First-principles data

Q: What does r²SCAN+D3(BJ)-ATM give for Bi2 Ga1 In2 P1 (P3m1, No. 156)?
A: The atomic volume is 31.5 Å³/atom.